1. clean TiN(100), C atom (in C2H6N; bonded to 3 H and N; one of 2 alike) of the adsorbed product of the step Hf(NMe2)4 → Hf(NMe2)3* + NMe2*, at a coverage of 0.86/nm²: r2SCAN ΔSCF on r2SCAN+rVV10 geometries (remark: not checked against measurements; the program warned about the relaxation's electronic state; the product may have lower forms) initial-state part of the C 1s shift (relative to C bonded to 3 H and N in gaseous Hf(NMe2)4, a mean over 8 such atoms, after adding the adsorbate-free surface's work function) -0.04 eV
2. (Zn, Sb) co-doped anatase TiO2 (1 Zn_Ti + 2 Sb_Ti in 16 f.u.), minimum-energy configuration among those examined, symmetry C2, at zero applied stress: r2SCAN+rVV10 (remark: not checked against measurements) maximum displacement of oxygen atoms from their ideal sites 0.16 angstrom
3. ZrB2 (space group P6/mmm), titanium interstitial migration: r²SCAN (remark: not checked against measurements; a lower path may be missing) activation energy for migration within the (001) plane 0.92 eV, barrier to long-range 3D migration 1.09 eV
4. monoclinic HfO2, complex formed by a substitutional calcium impurity at the hafnium site and a vacant oxygen site (Ca(Hf)–Va(O)), O sublattice position coordinated by 3 Hf atoms, mean separation 2.08 Å, total spin magnetization 0 μB (charge state +2), 1 μB (charge state +1), metastable state of the +2 defect: DD-r2SCAN (remark: may be a broken-symmetry spin state; one charge is never the lowest (negative U)) mass-weighted structural difference ΔQ = (Σ mi ΔR_i²)^½ between charge states +2 and +1 3.48 amu^½ Å, largest shift in atomic position between the relaxed +2 and +1 charge states 0.15 angstrom